First-principles data

crystal  space group  functional  crystallographic density D_x [g cm⁻³]  ΔE vs. competing phases [meV per atom]  cohesive energy E_c [eV atom⁻¹]
Hg₅K₉Te₅Tl  No. 82  r2SCAN meta-GGA  5.16  16  2.02